Calculated properties

compound & space group & case & functional & remark & result \\
\hline
Li2CdTiTe4 & #121 & - & r2SCAN+rVV10 & - & density 4.52 g/cm³; energy above competing phases 117 meV/atom; cohesive energy 3.20 eV/atom \\
La6Sc4Al5SiO23N & #5 & - & HSE06 & - & formation energy -3.40 eV/atom \\
ZrMoN2 & #62 & point defect V_N (q = 0), N-rich regime & r2SCAN & - & formation energy 2.25 eV \\
RbTaW2Se6 & P63/mcm & - & r2SCAN+rVV10 & - & density 7.07 g/cm³; energy above competing phases -11 meV/atom; cohesive energy 5.09 eV/atom \\
CeTeBr & Pnma & - & r2SCAN+rVV10 & the magnetic order is undecided & largest atomic moment 1.02 μB; magnetisation 0.11 T; lead of parallel spins over the best other order 0.0 meV per magnetic atom \\
SnSi2O6 & #15 & - & r2SCAN & - & hole self-trapping energy 0.81 eV; depth of the self-trapped hole's level 2.42 eV; depth of the level of a hole self-trapped on O 2.42 eV \\
kyawthuite (BiSbO4) & C2/c & - & HSE06 & - & computed least direct gap 4.39 eV; computed band gap with spin-orbit coupling 4.06 eV; density 8.25 g/cm³; energy above competing phases -67 meV/atom \\
EuTl3 & #194 & - & r2SCAN & - & formation energy -0.34 eV/atom \\
TeF6 & R-3 & (10-11) surface & r2SCAN+rVV10 & - & surface energy 0.12 J/m2 \\
Ca5Mg4N6 & #12 & - & r2SCAN & - & density 2.97 g/cm³; energy above competing phases 36 meV/atom; cohesive energy 4.00 eV/atom \\
Ge2As2Te5 & #164 & (0001) surface & band alignment in G0W0 (on r2SCAN's bands) & - & ionisation energy by G0W0 5.08 eV; electron affinity by G0W0 at the most stable face 4.64 eV \\
LiHf2ZrRu2Ir3Al2Si & #156 & - & r2SCAN & - & magnetic moment 0.00 μB/atom \\
CdZn3As2Cl2 & #26 & - & HSE06 & - & computed band gap 2.29 eV \\
KAu3Hf2O6 & #12 & - & r2SCAN & - & volume 15.7 Å³/atom \\
Ti3CuSi3 & #63 & - & r2SCAN & - & shear modulus 102 GPa; Young's modulus 252 GPa \\
Sc2ZrO & #65 & (130) surface & r2SCAN & - & work function 3.90 eV \\